MgZrPt (Pnma)
functional: r2SCAN
ε2^inter(0.5 eV): 77
ε2^inter(0.75 eV): 57
ε2^inter(1 eV): 39
ε2^inter(1.25 eV): 30
ε2^inter(1.5 eV): 27
ε2^inter(2 eV): 19

ZrRh2 (C2/m)
functional: r2SCAN
optical dielectric constant (real part, 633 nm): 5.8
imaginary part of the dielectric function at 633 nm: 24

KRh(SeO4)2 (R-3)
functional: HSE06
theoretical Eg (direct): 3.90 eV
theoretical SOC-corrected band gap: 3.88 eV

SrCl2F2 (C2/m)
functional: r2SCAN
formation energy per atom: -2.49 eV per atom

Sc4Mg3Ni (P4/mmm)
functional: r2SCAN
stiffness matrix element C11: 109 GPa
stiffness matrix element C12: 25.4 GPa
stiffness matrix element C13: 49.4 GPa
stiffness matrix element C33: 66.1 GPa
stiffness matrix element C44: 51.2 GPa
stiffness matrix element C66: 21.4 GPa

MgZrTi3S8 (R-3m)
functional: r2SCAN
G-modulus: 35.4 GPa
E: 86.6 GPa
ν: 0.22
crystal density: 3.25 g/cm³
hydrostatic bulk modulus: 49.5 GPa
universal anisotropy factor AU: 1.0

AgGaCr2O8 (P-3)
functional: r2SCAN
E above hull: 22 meV atom⁻¹
E_coh: 4.56 eV per atom
crystal density: 4.23 g/cm³

Sr4SbP2 (I-42d)
functional: r2SCAN+rVV10
shortest Sr–P bond length: 3.05 Å
shortest Sr–Sb bond length: 3.24 Å

BaAu2Al3 (Cmcm)
functional: r2SCAN
wavelength of the dip in reflectivity: 400 nm
reflectance at the local minimum of the reflection spectrum: 55 %

C4H14N2O10Te2V2 (P21/c)
functional: r2SCAN+U+rVV10 shifted to the HSE06 gap
long-wavelength index of refraction: 1.91
ion-clamped dielectric constant: 3.66
refractive index at 589 nm: 1.96
optical anisotropy Δn in the long-wavelength limit: 0.078
birefringence Δn at 589 nm: 0.095
νd: 25

La3ScTe6 (Pnnm)
functional: r2SCAN+rVV10
5d-projected electron count per La site in the occupied bands: 1.9
4f-projected electron count per La site in the occupied bands: 0.2
centre of gravity of the occupied La 4f states with respect to the top of the valence band: -1.73 eV
3d-projected electron count per Sc site in the occupied bands: 1.7
centre of gravity of the occupied Sc 3d states with respect to the top of the valence band: -2.43 eV
5s-projected electron count per Te site in the occupied bands: 1.7

C13H11ClF3NO2 (P-1)
functional: r2SCAN+rVV10
E above hull: 291 meV atom⁻¹
E_coh: 4.92 eV per atom
crystal density: 1.67 g/cm³

Hf6RuAs2 (P-62m)
functional: r2SCAN
5d-projected electron count per Hf site in the occupied bands: 3.1
occupied Hf 5d band center relative to the Fermi level: -2.14 eV
4d-projected electron count per Ru site in the occupied bands: 7.3
occupied Ru 4d band center relative to the Fermi level: -2.87 eV
4s-projected electron count per As site in the occupied bands: 1.5
occupied As 4s band center relative to the Fermi level: -12.00 eV

Ba6PtSb2N (P21/c)
functional: r2SCAN+rVV10
5p-projected electron count per Ba site in the occupied bands: 6.0
occupied Ba 5p band center relative to the Fermi level: -14.38 eV
5d-projected electron count per Pt site in the occupied bands: 9.5
occupied Pt 5d band center relative to the Fermi level: -3.28 eV
5s-projected electron count per Sb site in the occupied bands: 1.8
occupied Sb 5s band center relative to the Fermi level: -9.04 eV

Li2MnSiO4(CO3) (P21/m)
functional: r2SCAN+U
electron DOS mass mde: 26 mₑ
CB effective density of states at 300 K: 3.4e+21 cm^-3
separation between the lowest conduction band and the next one of the same spin: 0.01 eV
hole effective mass mh*: 3.9 mₑ
density-of-states mass md* for holes: 6.3 mₑ
effective density of states in the valence band at 300 K: 4e+20 cm^-3

Rb3Np2O5F2 (Cmmm)
functional: r2SCAN+U
E above hull: 53 meV atom⁻¹
crystal density: 6.41 g/cm³

YRe4Si2 (P42/mnm)
functional: r2SCAN
optical absorption per unit volume of a small spherical particle in water between 400 and 700 nm: 7.9 μm²/μm³
optical absorption per unit volume of a small spherical particle in water between 700 and 1350 nm: 4.7 μm²/μm³

Au7Al2Sn2 (P-1)
functional: r2SCAN
G-modulus: 19.2 GPa
E: 53.8 GPa
ν: 0.40
crystal density: 12.9 g/cm³
hydrostatic bulk modulus: 83.5 GPa
universal anisotropy factor AU: 1.2

double perovskite Ba2CaIrO6
functional: r2SCAN
conduction-band effective mass: 1.00 mₑ

Ti3RhC (Imma)
functional: r2SCAN
rhodium electric field gradient (Vzz): -4.37 ×10²¹ V/m²
asymmetry parameter of the electric field gradient at Rh: 0.76
carbon electric field gradient (Vzz): -0.22 ×10²¹ V/m²
asymmetry parameter of the electric field gradient at C: 0.61

pyrochlore Yb2Mn2O7
functional: r2SCAN+U
theoretical band gap: 0.79 eV

Nb2NiOsSn2 (I-42d)
functional: r2SCAN
V/N: 18.9 Å³ per atom

Mg2ScUO6 (R3)
functional: r2SCAN+U
2p-projected electron count per O site in the occupied bands: 5.0
centre of gravity of the occupied O 2p states with respect to the top of the valence band: -3.01 eV

GdBiCu2O2Se2 (P4mm)
functional: r2SCAN
gadolinium electric field gradient (Vzz): 9.80 ×10²¹ V/m²
asymmetry parameter of the electric field gradient at Gd: 0.00
modulus of the gadolinium nuclear quadrupole coupling e²Qq/h: 301 MHz
highest zero-field quadrupole resonance frequency of the Gd nuclei: 150 MHz
bismuth electric field gradient (Vzz): -13.1 ×10²¹ V/m²
asymmetry parameter of the electric field gradient at Bi: 0.00

SrAu3Sn3 (Pmmn)
functional: r2SCAN
ħω_p (intraband, unscreened): 3.85 eV
minimum unscreened plasma energy over polarizations: 3.39 eV
lowest plasmon frequency: 11.98 eV
plasmonic quality factor −ε1/ε2 at 633 nm: 0.35
solar absorptance at zero transmittance: 33 %
daylight transmittance of a 10 nm film: 18 %

C8H9N3O2 (P-1)
functional: r2SCAN+rVV10
formation energy per atom: -0.17 eV per atom

Ba2CoGe2O7 (P-421m)
functional: r2SCAN+U
5p-projected electron count per Ba site in the occupied bands: 5.9
centre of gravity of the occupied Ba 5p states with respect to the top of the valence band: -11.24 eV
3d-projected electron count per Co site in the occupied bands: 7.2
centre of gravity of the occupied Co 3d states with respect to the top of the valence band: -2.50 eV
4s-projected electron count per Ge site in the occupied bands: 0.5
centre of gravity of the occupied Ge 4s states with respect to the top of the valence band: -7.64 eV

HfTi4Zn (P4/mmm)
functional: r2SCAN
modulus of the zinc nuclear quadrupole coupling e²Qq/h: 5.09 MHz
highest zero-field quadrupole resonance frequency of the Zn nuclei: 1.53 MHz

Re2SbO6 (C2/c)
functional: r2SCAN
V/N: 12.1 Å³ per atom

BaAlSi4O3N5 (Cmc21)
functional: r2SCAN + spin-orbit coupling
valence-band spin-splitting energy: 1 meV
CB spin splitting: 0.00 meV

Cs2CmCl8 (C2/m)
functional: r2SCAN+rVV10
V/N: 33.6 Å³ per atom

C16H19NO3 (P-1)
functional: r2SCAN+rVV10
effective mass of holes at 12° to the b-axis: 9.2 mₑ
effective mass of holes at 6° to the a-axis: 48 mₑ